First-principles data

Crystal; Space group; measured; Theory; Remark; Result
ThPb; R3̄m; ThPb (tetragonal, related to α-ThSi2, I41/amd): density 12.51 g/cm³ (X-ray density, X-ray powder diffraction); r²SCAN; -; "calculated density 12.02 g/cm^3; average distance from each atom to its closest neighbor 3.469 Å; a 3.535 Å; unit cell dimension c 16.83 Å; shortest distance between lead and a neighbouring atom 3.469 Å"
Ba₂ZrPbO₆; P4/mmm; -; GGA-PBE; -; "calculated density 7.047 g/cm^3; average distance from each atom to its closest neighbor 2.301 Å; a 4.294 Å; unit cell dimension c 8.550 Å; mean Pb-site bond distance (CN = 5) 2.157 Å"
BaTaO₃; Pm3̄m; -; GGA-PBE; -; "calculated density 8.636 g/cm^3; average distance from each atom to its closest neighbor 2.236 Å; a 4.130 Å; mean Ta-site bond distance (CN = 6) 2.065 Å"
magnetite (Fe₃O₄); Fd3̄m; density 5.2 g/cm³ (293 K), a = 8.39 Å (spinel, 298 K); GGA-PBE; not the ground state; "calculated density 4.978 g/cm^3; average distance from each atom to its closest neighbor 1.976 Å; a 8.517 Å; mean first-shell distance at the Fe site 2.042 Å"